Simulation summary

1. hexagonal Pt2Ge(10-10) on a monoclinic MgV2O6(001) substrate: r2SCAN+rVV10 (remark: this method failed a lab check: work of separation) work of separation 0.643 J m⁻²
2. orthorhombic Nb3B4(001) on a cubic TaN(100) substrate: r2SCAN+rVV10 work of separation 3.00 J m⁻², closest atomic contact across the interface 2.22 Å, work function difference (film minus the substrate) 0.769 eV
3. L12 ScRh3(111) on a hexagonal WN(0001) substrate: r2SCAN+rVV10 work of separation 6.37 J m⁻², closest atomic contact across the interface 2.61 Å, work function difference (film minus the substrate) -0.985 eV
4. chalcopyrite AgInTe2(110)/tetragonal SnO2(100) stack: r2SCAN+rVV10 with HSE06 band edges valence band discontinuity ΔEv (positive if higher in the film) 2.82 eV, conduction band discontinuity ΔEc (positive if higher in the film) 0.765 eV
5. stack with a mixed oxide of tantalum (75%) and magnesium (25%) between amorphous SiO2 and amorphous HfO2: r²SCAN (remark: a learned potential made the glass) ΔVT -0.148 V, added thickness 2.89 Å, relative energy per cation (crystalline oxide = 0) 0.144 eV
6. tetragonal BaSrTi2O6(100) [perovskite (110)]/antifluorite Mg2Si(110) stack: r2SCAN+rVV10 with HSE06 band edges valence band discontinuity ΔEv (positive if higher in the film) -3.17 eV, conduction band discontinuity ΔEc (positive if higher in the film) -0.399 eV
7. Fm-3m VH2(110) on P63/mmc AgAlO2(10-10): r2SCAN+rVV10 with HSE06 band edges (remark: this method failed a lab check: a barrier's change between two metals on one substrate) electron injection barrier 1.01 eV, hole injection barrier 1.87 eV
8. 1L-CaI2/1L-BiTeBr: HSE06 with r2SCAN's spin-orbit shift calculated Eg(bottom layer) 1.41 eV, calculated Eg(top layer) 4.65 eV
9. Tl(0001) on top of YAlO3(001) (orthorhombic perovskite type): r2SCAN+rVV10 with HSE06 band edges electron injection barrier 3.23 eV
10. R-3 YI3(0001) on Pmn21 Ag3AsS4(010): r2SCAN+rVV10 work of separation 0.210 J m⁻², closest atomic contact across the interface 3.63 Å, interface dipole (ID) -0.216 eV
11. orthorhombic AuSn4(010) on a rock-salt CdO(100) substrate: r2SCAN+rVV10 closest atomic contact across the interface 2.22 Å, interface dipole (ID) 0.727 eV
12. arsenopyrite-type FeAsTe: r²SCAN bulk elastic modulus 118 GPa